First-principles data

Ca2Zn3In (Fmmm) was studied in r2SCAN meta-GGA, where its shortest Zn–Zn bond length equals 2.58 Å, its Zn–In nearest-neighbor distance equals 2.73 Å, its Ca–Zn nearest-neighbor distance equals 3.16 Å and its Ca–In nearest-neighbor distance equals 3.24 Å.

Li3V5O10 (P-1) was studied in HSE06 hybrid DFT, where its computed lowest direct bandgap equals 2.40 eV.

Within r²SCAN+rVV10, Bi3Se4 (Cmmm) is found to have a mean Bader atomic volume of bismuth of 25.0 Å3 and a mean Bader atomic volume of selenium of 33.4 Å3.

Within HSE06 hybrid DFT, coulsellite (Na3CaMg3AlF14) is found to have a computed E_gap of 9.34 eV.